DFT results

LDA predicts that ScInW2N6 [Pm] (-3% biaxial strain in the (100) plane, other dimensions held) has a total energy per atom referenced to zero strain of 28.23 meV/atom and a ⟨σ∥⟩ (tension positive) of -11.00 GPa.

vdW-DF predicts that Y4Se3SCl4 [Fmm2, no. 42] (+1.5% shear strain between [100] and [001]) has a total energy per atom referenced to zero strain of 0.114 meV/atom and a shear stress component of 0.081 GPa.

PET-MAD-S 1.6 (machine-learned potential) predicts that chalcostibite copper antimony disulfide [Pnma, no. 62] (-1.5% biaxial strain in the (001) plane, other dimensions held) has a total energy per atom referenced to zero strain of 3.500 meV/atom and a ⟨σ∥⟩ (tension positive) of -1.852 GPa.

LDA predicts that ordered CdS0.25Se0.75 [Pm, no. 6] (-0.8% biaxial strain in the (001) plane) has a total energy per atom referenced to zero strain of 0.952 meV/atom and a ⟨σ∥⟩ (tension positive) of -0.614 GPa.

Tersoff (force field) predicts that zincblende Si0.5Ge0.5 (+1% biaxial strain in the (110) plane) has a total energy per atom referenced to zero strain of 2.485 meV/atom and a ⟨σ∥⟩ (tension positive) of 1.842 GPa.

PET-OMAD-S (machine-learned potential) predicts that Ca2Sn3O8 [C2/m] (+1% uniaxial strain along [010]) has a total energy per atom referenced to zero strain of 0.705 meV/atom and a σ (uniaxial, tension positive) of 1.615 GPa.

PBEsol+D3(BJ) predicts that bct indium (+2% uniaxial strain along [001]) (remark: doubtful: the k-mesh, or the interpolation on it, may be too coarse) has a total energy per atom referenced to zero strain of 0.675 meV/atom and a σ (uniaxial, tension positive) of 0.295 GPa.

PBEsol gives La3NOS2 [C2/m, no. 12] (+1.5% shear strain between [100] and [010]) a total energy per atom referenced to zero strain of 0.648 meV/atom and a shear stress component of 0.629 GPa.

rev-vdW-DF2 gives chromium disilicide (CrSi2) [Fddd, no. 70] (+2% biaxial strain in the (001) plane) a total energy per atom referenced to zero strain of 8.175 meV/atom and a ⟨σ∥⟩ (tension positive) of 5.333 GPa.

PBEsol gives GaAl3InCuO8 [R3m, no. 160] (-1.5% biaxial strain in the (0001) plane) a total energy per atom referenced to zero strain of 4.617 meV/atom and a ⟨σ∥⟩ (tension positive) of -4.989 GPa.

r2SCAN predicts that Cu2ZnSnS4 [I-42m] (+2.25% uniaxial strain along [100], other dimensions held) has a total energy per atom referenced to zero strain of 3.199 meV/atom and a σ (uniaxial, tension positive) of 2.254 GPa.

PET-OMat-S (machine-learned potential) predicts that Al2In4AsSb5 [P3m1, no. 156] (+2% biaxial strain in the (0001) plane) has a total energy per atom referenced to zero strain of 7.298 meV/atom and a ⟨σ∥⟩ (tension positive) of 1.693 GPa.

SevenNet-l3i5 (machine-learned potential) gives NiPdGe [P4/nmm, no. 129] (+1% uniaxial strain along [001]) a total energy per atom referenced to zero strain of 0.612 meV/atom and a σ (uniaxial, tension positive) of 1.386 GPa.

GFN1-xTB (tight binding) predicts that face-centered cubic platinum (+2.25% biaxial strain in the (111) plane, other dimensions held) has a total energy per atom referenced to zero strain of 20.02 meV/atom and a ⟨σ∥⟩ (tension positive) of 7.309 GPa.

PET-OMat-S (machine-learned potential) predicts that thallium hexafluoroarsenate (TlAsF6) [R-3, no. 148] (+3% biaxial strain in the (11-20) plane) has a total energy per atom referenced to zero strain of 1.837 meV/atom and a ⟨σ∥⟩ (tension positive) of 0.519 GPa.

CHGNet 0.3.0 (machine-learned potential) predicts that AlSrO3 [Pm-3m, no. 221] (+3% shear strain between [110] and [001]) has a total energy per atom referenced to zero strain of 1.587 meV/atom and a shear stress component of 1.384 GPa.

r2SCAN gives Al2B2P3As [P3m1, no. 156] (+4.5% shear strain between [0001] and [11-20]) a total energy per atom referenced to zero strain of 5.172 meV/atom and a shear stress component of 2.220 GPa.

PBEsol gives Sr2SSe [P4/mmm] (-1.5% biaxial strain in the (110) plane) a total energy per atom referenced to zero strain of 5.429 meV/atom and a ⟨σ∥⟩ (tension positive) of -2.089 GPa.

MACE-MPA-0 (machine-learned potential) predicts that MAX-phase GaTa2C (+2.4% uniaxial strain along [1-100], other dimensions held) has a total energy per atom referenced to zero strain of 8.467 meV/atom and a σ (uniaxial, tension positive) of 7.692 GPa.

PET-OMat-S+D3(BJ) (machine-learned potential) predicts that scandium oxysulfide (Sc2O2S) [P-3m1, no. 164] (-1.5% uniaxial strain along [0001]) has a total energy per atom referenced to zero strain of 1.696 meV/atom and a σ (uniaxial, tension positive) of -2.682 GPa.

PET-OMat-S (machine-learned potential) predicts that Sn2Ni3Cu3 [Fmmm, no. 69] (+3% biaxial strain in the (100) plane, other dimensions held) has a total energy per atom referenced to zero strain of 20.16 meV/atom and a ⟨σ∥⟩ (tension positive) of 7.385 GPa.

HSE06 predicts that Ga3Co4Ge [P4/mmm, no. 123] (+1% uniaxial strain along [110], other dimensions held) (remark: doubtful) has a total energy per atom referenced to zero strain of 0.999 meV/atom and a σ (uniaxial, tension positive) of 2.302 GPa.

r2SCAN predicts that wurtzite-derived Mg2PN3 (-1% biaxial strain in the (100) plane) has a total energy per atom referenced to zero strain of 2.212 meV/atom and a ⟨σ∥⟩ (tension positive) of -3.040 GPa.

r2SCAN predicts that AuAg3Se2 [R32, no. 155] (+2% uniaxial strain along [11-20]) has a total energy per atom referenced to zero strain of 0.644 meV/atom and a σ (uniaxial, tension positive) of 0.483 GPa.

vdW-DF-cx predicts that Mg3CaSe4 [Cm, no. 8] (-2.4% uniaxial strain along [010]) has a total energy per atom referenced to zero strain of 1.837 meV/atom and a σ (uniaxial, tension positive) of -0.867 GPa.

PET-OMat-S (machine-learned potential) predicts that B3As2Sb [P3m1] (-1.5% biaxial strain in the (10-10) plane) has a total energy per atom referenced to zero strain of 6.259 meV/atom and a ⟨σ∥⟩ (tension positive) of -4.449 GPa.

PET-OMAD-S (machine-learned potential) predicts that wurtzite zinc oxide [P6_3mc, no. 186] (-1% biaxial strain in the (10-10) plane) has a total energy per atom referenced to zero strain of 1.340 meV/atom and a ⟨σ∥⟩ (tension positive) of -1.799 GPa.

SevenNet-0+D3(BJ) (machine-learned potential) predicts that rocksaline MoMgN2 (+1% biaxial strain in the (0001) plane) has a total energy per atom referenced to zero strain of 3.464 meV/atom and a ⟨σ∥⟩ (tension positive) of 5.568 GPa.

PBEsol predicts that Pb4SSe2Te [P4/mmm, no. 123] (+1% biaxial strain in the (001) plane) has a total energy per atom referenced to zero strain of 2.301 meV/atom and a ⟨σ∥⟩ (tension positive) of 1.261 GPa.

r2SCAN+D3(BJ)-ATM gives Be2PN3 [Cmc21] (+1.5% uniaxial strain along [001]) a total energy per atom referenced to zero strain of 3.088 meV/atom and a σ (uniaxial, tension positive) of 8.435 GPa.

PBEsol predicts that chalcopyrite copper gallium diselenide (+1% biaxial strain in the (100) plane) has a total energy per atom referenced to zero strain of 1.119 meV/atom and a ⟨σ∥⟩ (tension positive) of 0.829 GPa.

PBEsol gives wurtzite gallium nitride [P6_3mc, no. 186] (+2% biaxial strain in the (10-10) plane) a total energy per atom referenced to zero strain of 9.858 meV/atom and a ⟨σ∥⟩ (tension positive) of 7.339 GPa.